[GGA-PBE] ScFe4Be8 (I4/mmm): net magnetization = 0.23 μB/atom
[GGA-PBEsol] lithium rhodium hydride Li₄RhH₄ (I4/m, #87): net magnetization = 0.00 μB/atom
[r²SCAN+rVV10] WGeAs (C2/m): net magnetization = 0.00 μB/atom
[r²SCAN] RbPbF3 (R3c): net magnetization = 0.00 μB/atom